product complex (PC) for the ligand exchange WOCl4(g) + In(CH3)3(g) → WO(CH3)Cl3(g) + In(CH3)2Cl(g), singlet by PBE0-D3(BJ)//ωB97X-D3(BJ) (remark: not checked against measurements) → H(298 K) − ΣH(free reactants, 298 K) -129.6 kJ/mol
clean Si0.5Ge0.5(001) (2 × 1), band of the bend of SiH bonded to two Ge and Si (mixed with the twist of SiH2 bonded to C and Si; 3 modes per cell) at the reacting site after the step SiH3CH3(g) → SiH2CH3* + H* (at the two atoms of one dimer (bare Si and bare Si)), 2.5 nm² cell by rev-vdW-DF2 (remark: the product may have lower forms) → harmonic vibrational frequency (intensity-weighted average) 583 1/cm
the reaction 65/3 CuAl2(s) + Cu(hfac)(cod)(g) → 2/3 Al2O3(s) + 13/3 Al4C3(s) + 2 AlF3(s) + 68/3 CuAl(s) + 13/2 H2(g), cod: 1,5-cyclooctadiene, hfac: hexafluoroacetylacetonate by optB88-vdW//rev-vdW-DF2 (remark: this method missed its lab check, putting depositions too far uphill) → ΔE_elec of reaction -32.49 eV, reaction Gibbs energy at 200 °C with all gaseous species at partial pressures of 1 bar -35.37 eV, reaction Gibbs energy at 300 °C with all gaseous species at partial pressures of 1 bar -35.60 eV, reaction Gibbs energy at 400 °C with all gaseous species at partial pressures of 1 bar -35.85 eV
Al vacancy near the interface of a SiO2 layer on the polar faces of Al0.25Ga0.75N, 3.9 Å into the Al0.25Ga0.75N from interface 2, the N face, (000-1), of Al0.25Ga0.75N against SiO2, at a site bonded to 4 N by HSE06 (remark: one site in one model; not converged with the cell's size; an unsure charge correction; this method missed its lab check) → U_eff = E(q+1) + E(q−1) − 2E(q) at q = -2 0.48 eV
Al(C2H5)3* + ZrCl4* → Al(C2H5)3Cl* + ZrCl3* on the Al-terminated D023 ZrAl3(110) surface by optB88-vdW//rev-vdW-DF2 (remark: the same calculation in rev-vdW-DF2 missed its lab check; further bonds break past the saddle) → activation barrier from reactants adsorbed at infinite separation 1.36 eV
clean (-111) facet of m-HfO2, ligand transfer O* + COCl2 → O-COCl* + Cl*, which hands Cl to a top Hf atom (originally bonded to 6 O), 1.31 nm² cell by RPBE//r2SCAN+rVV10 (remark: not checked against measurements; a lower path may exist; the saddle may be that of another motion) → activation energy from the adsorbed state 0.22 eV, TS energy relative to separated reactants 0.41 eV, activation barrier in the reverse direction 1.79 eV, max_(i<j) (E_j − E_i) along the reaction path 0.41 eV
first TS of Si-O cleavage (SiO2 cluster model SiF3-OSiH3, etching species F⁻, aqueous), no further explicit waters, etchant at 1 mol/L, associative path; at this point: Si-F forms by ωB97M-V/SMD//B3LYP-D4 (remark: the vibrations don't confirm a saddle) → WBI of the Si–O bond to the leaving group 0.78, charge of the central Si in Knizia's intrinsic atomic orbital scheme 2.14 e, IAO-derived partial atomic charge on the O being displaced -1.02 e, forming-bond Si–F Wiberg index 0.05
initially bare TaN(100) in its cubic phase, after O-for-N substitution of 7.8 N per nm² at 2 O per N, 0.77 nm² cell by r2SCAN+rVV10 (remark: a rebuilt layer, which a real surface needn't reach; r2SCAN+rVV10's magnetism here may be an artefact; the slab may be too thin; the starting surface has a lower form) → mean atoms-in-molecules (AIM) charge by Bader partitioning for added O with Ta coordination number 2 -1.20 e, d_O-Ta (avg.), added O bound to 2 Ta 1.936 Å
amorphous Ga-Zn oxide (Ga:Zn = 1:1), O atom (bonded to 2 Ga and 1 Zn; 2.73 Å from the defect) at an O vacancy holding one H (charge -1; as H on metal; the missing O was bonded to 2 Ga and 1 Zn; nearest metals Ga at 1.2 Å, Ga at 1.8 Å, Zn at 2.1 Å, Ga at 3.4 Å and Ga at 3.7 Å) by HSE06 on r2SCAN geometries (remark: such values missed their lab check; a learned potential made the glass; metals trap two of the electrons) → C_Q(¹⁷O) 5.54 MHz
amorphous mixed oxide of indium, gallium and zinc in the atomic proportions 2:1:2, O atom (bonded to 2 In and 1 Ga; to 1 In, 1 Ga and 1 Zn without the defect; 2.58 Å from the defect) at an O vacancy with one H 2.2 Å away (charge -1; as H on metal; the missing O was bonded to 2 In and 1 Zn; the metals nearest to the vacant site are Zn at 1.7 Å, In at 2.0 Å, In at 2.4 Å, Zn at 2.9 Å and Ga at 3.5 Å) by LAK on r2SCAN geometries (remark: such values missed their lab check; a learned potential made the glass; metals trap two of the electrons, and in HSE06 such forms are almost never as stable as charge +1) → C_Q(¹⁷O) 4.67 MHz
HCO adsorbed on the Ir(111) surface with 1.9 preadsorbed Cp ligands per nm², 1.61 nm² cell by r2SCAN+rVV10//rev-vdW-DF2 (remark: the same calculation in rev-vdW-DF2 missed its lab check on clean surfaces; the layer has a lower arrangement that the search missed) → formation energy E_f with respect to gaseous CH4, H2O and H2 1.31 eV
reactant complex of the gas-phase oxidative addition Ir(acac)(CO) + GeH4 → IrH(GeH3)(acac)(CO), singlet; acac: acetylacetonate by ωB97X-D3(BJ) → relative entropy at 298 K and 1 bar (vs. separated reactants) -115.0 J/(mol K), Hirshfeld charge of the first reactant fragment 0.05 e
GaN(0001), with three F for every four top Ga atoms, after replacing 1.9 N per nm² by 3 F each, removal of one surface atom as GaF3(g), 1.05 nm² cell by rev-vdW-DF2//r2SCAN+rVV10 (remark: not checked against measurements; an upper bound; the polar slab has an unscreened field) → removal energy at the easiest site found, with any ligands taken from the surface 4.09 eV
reaction Ru(EtCp)2* → Ru(EtCp)* + (EtCp)* on Ru(0001) precovered with 7.5 CO per nm², 1.59 nm² cell by rev-vdW-DF2 (remark: this method missed its lab check on clean surfaces' barriers; any barrier to entering the layer is left out; DFT didn't follow the whole path) → E_TS − E(gas-phase reactant) -0.68 eV
amorphous ternary oxide containing indium and zinc in a mole ratio of 1 to 2, O atom (neighbours Zn at 2.00 Å (which has 4 O), In at 2.13 Å (5 O), In at 2.19 Å (6 O), In at 2.20 Å (5 O)), defect-free, quenched sample 4, 1 eV broadening, energy scale calibrated to ZnO's measured peak by LAK with a full core hole on r2SCAN geometries (remark: such values missed their lab check; a learned potential made the glass) → O K-edge XANES onset energy at σ = 0.25 Mb 531.68 eV, O K-edge XAS centroid (528–548 eV) 538.53 eV, O K-edge XAS peak position (1st of 3 peaks) 533.3 eV, O K-edge absorption peak energy (2nd of 3 peaks) 537.1 eV, O K-edge absorption peak energy (3rd of 3 peaks) 539.6 eV
the aqueous oxidation of the Ge-H bond of GeH2(SiH3)-H (a cluster model of SiGe) by H2O2 with HCl, 3 further explicit waters, etchant at 1 mol/L, its parts already together, one-step oxidation by r2SCAN-D4/SMD//B3LYP-D4 (remark: this method missed its lab check; B3LYP-D4 and ωB97M-V disagree, so the saddle may be misplaced; ωB97M-V's barriers for Ge and SiGe are far above those from measured etch rates) → effective activation Gibbs energy at 25 °C (maximum rise above the lowest preceding minimum, reactants included) 75.1 kJ/mol, log10 of the Eyring rate constant per bond (s⁻¹) at 25 °C and 1 M preassociated etchant -0.4